{"formula": "PtN2", "sg": "Pa-3", "case": "+1.6% biaxial strain in the (001) plane", "xc": "hybrid DFT (HSE06)", "calculated smallest direct gap [eV]": 2.204}
{"formula": "Ti₂NiAl₃", "sg": "R3̄m, rhombohedral", "xc": "hybrid DFT (HSE06)", "lowest optical phonon at the zone centre (negative if imaginary) [cm⁻¹]": 119.0}
{"formula": "CsRb3Au2Bi2", "sg": "Pm", "xc": "hybrid DFT (HSE06)", "calculated band gap [eV]": 1.26}
{"formula": "BaLa2ZnSe5", "sg": "I4/mcm", "xc": "DFT-PBEsol", "remark": "doubtful", "static dielectric constant": 22.6}
{"formula": "Zr₃Au₂Cd", "sg": "P4/mmm, tetragonal", "xc": "OFR2", "formation energy [eV/atom]": -0.39}
{"formula": "NaLi₅TePo₂", "sg": "Imm2, orthorhombic", "xc": "DFT (r2SCAN)", "volume [Å³/atom]": 26.1}
{"formula": "Ba2SeH2", "sg": "I4/mmm", "xc": "hybrid DFT (HSE06)", "calculated band gap [eV]": 2.98}
{"formula": "HfRh₂Zn", "sg": "Immm, orthorhombic", "xc": "r2SCAN+SOC", "calculated band gap [eV]": 0.00}